Calculated properties

In<sub>6</sub>P<sub>3</sub>As<sub>2</sub>Sb [P3m1], (0001) biaxial strain, ε<sub>∥</sub> = -1.5%, ε<sub>⊥</sub> = 0
functional: DFT (PBEsol)
strain energy: 5.573 meV/atom
mean in-plane normal stress in the tension-positive convention: -2.211 GPa

gallium aluminum arsenide Ga<sub>5</sub>AlAs<sub>6</sub> [C222], -2% biaxial strain parallel to (001)
functional: MACE-MPA-0 (machine-learned potential)
strain energy: 5.385 meV/atom
mean in-plane normal stress in the tension-positive convention: -1.851 GPa